DFT results

- YNi2As2 (P4/nmm, tetragonal): r2SCAN magnetic moment per atom 0.00 μB per atom
- Ca2Pt8Si (Amm2): r2SCAN formation energy per atom -0.78 eV atom⁻¹
- K3As2Te4 (P2_1/c, monoclinic), (10-1) surface plane: r2SCAN surface energy 0.18 J/m²
- ScCu2 (I4/mmm, tetragonal): r2SCAN rigidity modulus 46 GPa, Young's modulus E 122 GPa
- RbFe2P2 (I4/mmm, tetragonal), Li_i center: r2SCAN partial atomic volume of a single added Li atom 10.5 Å³, total magnetic moment of the cell with one extra Li atom relative to the pristine cell 0.00 μ_B
- Pt7Ge (Fm-3m), (111) surface: BEEF-vdW, on RPBE's structures E_ads of CO (BEEF-vdW) -1.44 eV
- orthorhombic LuCrO3, (121) surface plane: r2SCAN molecular H2O adsorption energy (DFT, r2SCAN) -1.44 eV
- MgZnSeS (Pna2_1, orthorhombic): HSE06 theoretical minimum direct energy gap 3.52 eV, theoretical energy gap including spin-orbit interaction 3.45 eV
- Ni9O10 (P-1, triclinic): r2SCAN+U+rVV10 theoretical minimum direct energy gap 0.47 eV
- Pt9Zn2Sb (P4/mmm, tetragonal), (001) surface plane: RPBE (remark: on (001), nearest to Pt) dissociative adsorption barrier of gas-phase H2 (RPBE) 0.09 eV, RPBE transition-state energy for H2 dissociation 0.09 eV
- ferroelectric LiTaO3: an optimally tuned hybrid (PBE-based) tuned amount of Fock exchange in the short range 25.7 %, second central moment of the Wannier function used in the tuning procedure 1.07 Å²
- Nb4O5 (Cmmm, orthorhombic), neutral V_O center, O-rich regime: r2SCAN formation enthalpy 6.04 eV